compound & space group & functional & remark & SrO2–BaO2 mixing energy (Cmcm endmembers as reference) [meV/atom] \\
\hline
BaSrO4 & Amm2 & PBE0-1/3 & doubtful: the cell and its end members may not have kept one structure & 29.91 \\